WNbS4 (P-6m2), substitutional iron impurity at the niobium site (FeNb), 1 in 4
functional: PBEsol
remark: doubtful: it includes the strain energy of another functional's geometry
substitution energy E_sub: 1.55 eV

La2RuAlO6 (R-3)
functional: PBEsol
mean atomic volume: 11.5 Å3/atom

Nb2W4C3N3 (P3m1), Ta substituting for Nb (next to 6 C), 16.7% Ta
functional: WC
density of states within about 0.4 eV of the Fermi energy: 0.270 states/eV per atom

TiIrPt2 (P4/mmm), substitutional silver impurity at the platinum site (AgPt), 1 in 16
functional: PET-OMat-S (machine-learned potential)
substitution energy E_sub: 1.56 eV

GaAlSTe2 (Cc)
functional: r2SCAN
bulk modulus B0: 27 GPa

mercury sulfide (P4_2/mnm), (101) face, 14.4 Å film
functional: HSEsol+SOC
ionisation energy: 6.52 eV
measured: HgS (phase not stated): ionisation energy 5.9 eV (photoelectric threshold)

Y5PtS4 (I4/mmm), neutral yttrium vacancy (VY) (next to 1 Pt and 5 S), 30-atom cell
functional: BEEF-vdW
density of states within about 0.4 eV of the Fermi energy: 0.465 states/eV per atom

MgCdTe2 (C2/m), (010) surface, 6.3 Å film
functional: r2SCAN
mean NN distance: 2.916 Å
height difference between the highest and lowest nuclei in the film: 4.291 Å
smallest interatomic separation: 2.786 Å

Zn2OS (I-42d), (110) face, 3.5 Å film
functional: HSE06
electron affinity: 3.11 eV

Ti5Al2C2N (R-3m), neutral aluminum vacancy (VAl), 40-atom cell, from the pure elements
functional: PBEsol
formation energy: 3.14 eV

RbCuMnTeS (C222_1)
functional: HSE06
remark: not the ground state
largest local magnetic moment (spin contribution): 4.429 Bohr magnetons
excess enthalpy over a mechanical mixture of I-4m2 RbCuMnTe2 and I-4m2 RbCuMnS2: 17.71 meV/atom

WRhPt (I4mm), (100) surface, 4.1 Å film
functional: MS-PBEl
WF: 4.49 eV